{"compound": "Bi1 Ga1 O3", "space_group": "No. 8", "method": "MACE-MPA-0 (machine-learned potential)", "volume [Å3/atom]": 13.8}
{"compound": "Mg6S5Se", "space_group": "C2/m", "method": "SCAN+rVV10", "volume [Å3/atom]": 17.8}
{"compound": "Cl5 F1 Mo1 Na2", "space_group": "No. 8", "method": "DFT-PBEsol", "volume [Å3/atom]": 22.5}
{"compound": "C3 Ge2 Si3", "space_group": "No. 5", "method": "DFT (r2SCAN)", "volume [Å3/atom]": 13.2}
{"compound": "Mg4Ce2PtCu", "space_group": "Amm2", "method": "DFT (LDA)", "volume [Å3/atom]": 20.9}
{"compound": "Ca1 I1 Mg1 Sb1", "space_group": "No. 166", "method": "MACE-MPA-0+D3(BJ) (machine-learned potential)", "volume [Å3/atom]": 32.9}
{"compound": "Mo2 Pt2 Ta3 Ti1", "space_group": "No. 107", "method": "PET-OMAD-S (machine-learned potential)", "volume [Å3/atom]": 16.1}
{"compound": "Al5 Ga3 P2 Sb6", "space_group": "No. 6", "method": "DFT-PBEsol", "volume [Å3/atom]": 26.8}